HSE06 gives a (100)-oriented surface of ordered Sc0.75In0.25N (space group #139) (4.5 Å film) a calculated minimum direct band gap of 2.274 eV.
LDA gives SrCuMnTe3 (space group P21/m) an electronic density of states near the Fermi level (within about 0.4 eV) of 0.456 states/eV per atom, a spin polarization around the Fermi energy of 62.66 % and a highest spin magnetic moment among all atomic sites of 3.781 μB.
r²SCAN+SOC gives Ta4AlS8 (space group #216) a heat of formation of -1.24 eV atom⁻¹.
PBEsol gives a C atom occupying an O lattice site (site 2 of 2) in NaBaTa2O6 (space group #12) (1 in 18) an electronic density of states near the Fermi level (within about 0.4 eV) of 0.120 states/eV per atom.
r2SCAN predicts that the (001) surface of Sn4S5 (space group I4/m) (5.5 Å film) has a surface formation energy of 0.16 J/m².
PBEsol predicts that RhAsP (space group #14) has a lowest q = 0 optical phonon frequency ν_opt (minus sign if imaginary) of 120.0 cm^-1.
PBEsol gives a neutral Pd antisite on the Ga site (site 1 of 3) in Ba2Pt3PdGa4 (space group #21) (30-atom cell) an electronic density of states near the Fermi level (within about 0.4 eV) of 0.508 states/eV per atom.
LDA predicts that a neutral Al antisite on the Si site in CoAlSi (space group #216) (24-atom cell) has an electronic density of states near the Fermi level (within about 0.4 eV) of 0.642 states/eV per atom.
HSE06 gives the (010) surface of RbHS (space group P21/m) (5.0 Å film) a surface formation energy of 0.17 J/m².
r2SCAN gives LuPtAs (space group #194) an electronic density of states near the Fermi level (within about 0.4 eV) of 0.230 states/eV per atom.
r2SCAN predicts that a neutral O vacancy defect in LuVNO (space group #123) (32-atom cell) has an average outward displacement of the defect's nearest neighbors of -0.011 angstrom and a maximum host-atom displacement of 0.023 angstrom.
LDA gives an Ag atom occupying a Rh lattice site in C15 LaRh2 (space group #227) (1 in 16) (remark: doubtful: the average over energy may be far from the value at the Fermi level itself, and can even change the other way) an electronic density of states near the Fermi level (within about 0.4 eV) of 0.640 states/eV per atom.
HSE06 predicts that a Ni atom occupying an Au lattice site in Y2IrAuC (space group #123) (12.5% Ni) has an electronic density of states near the Fermi level (within about 0.4 eV) of 0.283 states/eV per atom.
WC gives a (100)-oriented surface of Sr6Zn5Al (space group #65) (8.1 Å film) an electronic density of states near the Fermi level (within about 0.2 eV) of 0.947 states/eV per atom.
HSE06 gives a (001)-oriented surface of MgAuAg3 (space group #63) (8.1 Å film) a calculated E_gap of 0.00 eV.
MACE-MPA-0 (machine-learned potential) predicts that a (101)-oriented surface of MgTaN2 (space group #141) (11.5 Å film) has a surface formation energy of 1.99 J/m².
r2SCAN predicts that a Pb atom occupying an Al lattice site (14-fold site) in CaCu4Al8 (space group #12) (1 in 16) has an electronic density of states near the Fermi level (within about 0.4 eV) of 0.233 states/eV per atom.
optB88-vdW predicts that a (100)-oriented surface of BaCaZnP2 (space group #36) (8.3 Å film) (remark: doubtful: it includes the strain energy of another functional's geometry) has a surface formation energy of 0.99 J/m².
PBE0 predicts that Hf4Pt4AlInSb2 (space group #82) has a calculated E_gap of 1.89 eV.
HSEsol gives an Ag atom occupying a Si lattice site in ThSi2-type YSi2 (space group #141) (5% Ag) an electronic density of states near the Fermi level (within about 0.4 eV) of 0.334 states/eV per atom.
SCAN predicts that Be substituting for Si in FeSi2 (space group P4/mmm) (1 in 16) has an electronic density of states near the Fermi level (within about 0.4 eV) of 0.210 states/eV per atom.
PBEsol predicts that a (100) film of SrMg2Ag4 (about 11 Å thick (on the ordered crystal's own axes), with Zn for the outermost Ag) has a workfunction of 4.01 eV.
PBEsol predicts that a Mo atom occupying a Zr lattice site (next to 12 Mn and 4 Zr) in Zr3Mn8Al (space group #156) (1 in 9) has a cell length a of 4.784 angstrom, a c-axis lattice parameter of 7.930 angstrom, a ⟨d⟩ from the doped site to its 16 NNs of 2.837 angstrom and a lattice volume change on a per-atom basis of -1.085 %.
MS-PBEl predicts that C substituting for S (site 1 of 3) in Cu2HgSiS4 (space group Pmn21) (1 in 16) has a calculated width of the largest electronic gap close to EF of 0.698 eV and a calculated energy gap between occupied and unoccupied states of 0.000 eV.